Computed values

At the PET-OMAD-S (machine-learned potential) level, rhombohedral CsGeBr3 in R3m (+2% biaxial strain in the (0001) plane) shows an energy relative to the unstrained cell of 2.157 meV/atom and a mean in-plane stress, positive in tension of 0.486 GPa.

At the GGA-PBE level, Co<sub>2</sub>OSSb<sub>2</sub> in Pm, monoclinic (+1.5% biaxial strain in the (010) plane, other dimensions held) shows an energy relative to the unstrained cell of 5.510 meV/atom and a mean in-plane stress, positive in tension of 3.617 GPa.